Calculated properties

According to r²SCAN, Sn2ZnO3 (P4/nmm, tetragonal) (remark: doubtful: it includes the strain energy of another functional's geometry) has a ΔHf of -1.36 eV atom⁻¹.
According to rVV10, MoSeTe (P63mc) has a ΔHf of -0.37 eV atom⁻¹.
At the SevenNet-0 (machine-learned potential) level, TaC (P-62m) shows a ΔHf of -0.22 eV atom⁻¹. Measurements on TaC (Fm-3m) find a formation enthalpy of -142 kJ/mol (298 K).
At the GGA-PBEsol level, WTaC2 (P-3m1, trigonal) shows a ΔHf of -0.13 eV atom⁻¹.
According to GGA-PBE, Pb3TlCs2I9 (P-3m1, trigonal) has a ΔHf of -0.98 eV atom⁻¹.
According to GGA-PBEsol, Ni2RuTiSi8 (Cmmm, orthorhombic) has a ΔHf of -0.39 eV atom⁻¹.
According to GGA-PBEsol, Sn4S3Se (Cmmm) has a ΔHf of -0.45 eV atom⁻¹.
According to GGA-PBEsol, Ru3CaSr2O9 (P4/mmm, tetragonal) has a ΔHf of -1.82 eV atom⁻¹.
At the GGA-PBEsol level, RbInTe2 (I4/mcm) (remark: doubtful: it includes the strain energy of another functional's geometry) shows a ΔHf of -0.67 eV atom⁻¹.
At the GGA-PBEsol level, luzonite-type In0.25Ga0.75As (remark: doubtful: it includes the strain energy of another functional's geometry) shows a ΔHf of -0.26 eV atom⁻¹.
At the GGA-PBEsol level, CuMnVTi (P4mm, tetragonal) shows a ΔHf of -0.12 eV atom⁻¹.
According to r2SCAN+rVV10, Sn6C5Ge (P3m1, trigonal) (remark: doubtful: it includes the strain energy of another functional's geometry) has a ΔHf of 0.71 eV atom⁻¹.